DFT results

At the HSE06 level, a (110) film of RuB2 (about 7 Å thick, with Al for the outermost B) shows a calculated band gap of 0.00 eV.
At the r2SCAN level, Y_Sr (site 1 of 2) in Sr₃Zr₂RuO₉ in P4/mmm, no. 123 (1/6 substitution) shows a substitution energy of -0.17 eV.
At the PBEsol level, a neutral Li interstitial in InAl5N5P in Cm (36-atom cell) shows a density of states within about 0.4 eV of the Fermi level of 0.107 states/eV per atom.
At the optB88-vdW level, In_Al (next to 3 Ga, 2 Ge and 5 W) in W₃GaAl₃Ge₂ in C2, no. 5 (1/9 substitution) shows a density of states within about 0.4 eV of the Fermi level of 0.354 states/eV per atom.